crystal; space group; theory; remark; result
HgBe4I10; C2/m; DD-RSH-CAM with spin-orbit coupling; -; calculated DD-RSH-CAM direct–fundamental gap difference Eg,dir − Eg 0.31 eV
(111) DyRhZn2 surface; Fm-3m, no. 225; DFT (PBEsol); perhaps lowered by a distortion; specific surface energy 1.08 J/m²